Calculated properties

Experiment gives unstrained SnO (P4/nmm) a refractive index of 2.78 (at 589 nm). SCAN+rVV10 gives orthorhombic tin monoxide (SnO) (Pca2₁, No. 29) (under uniaxial strain of +1.5% in the [100] direction) a threshold energy for strong absorption (10 per micrometer) of 2.884 eV, a R(589 nm) of 24.21 %, an optical constant n at 589 nm of 2.938, an extinction coefficient at 589 nm of 0.007, an optical constant n at 193 nm of 1.528 and an extinction coefficient at 193 nm of 1.257.
hybrid DFT (HSE06) gives tetragonal AlKSe₂ (I4/mcm, No. 140) (+2.4% (001) biaxial strain, out-of-plane dimension fixed) a threshold energy for strong absorption (10 per micrometer) of 4.770 eV, a R(589 nm) of 13.52 %, an optical constant n at 589 nm of 2.163, an extinction coefficient at 589 nm of 0.000, an optical constant n at 193 nm of 2.574 and an extinction coefficient at 193 nm of 1.547.
r²SCAN+D3(BJ) gives PICl6 (P-421m) (at 8 GPa) a threshold energy for strong absorption (10 per micrometer) of 3.315 eV, a R(589 nm) of 16.00 %, an optical constant n at 589 nm of 2.334, an extinction coefficient at 589 nm of 0.000, an optical constant n at 193 nm of 1.583 and an extinction coefficient at 193 nm of 0.668.
HLE16 gives tetragonal In₂Al₃CuSe₈ (P-4, No. 81) a threshold energy for strong absorption (10 per micrometer) of 2.988 eV, a R(589 nm) of 20.02 %, an optical constant n at 589 nm of 2.609, an extinction coefficient at 589 nm of 0.153, an optical constant n at 193 nm of 2.416 and an extinction coefficient at 193 nm of 1.431.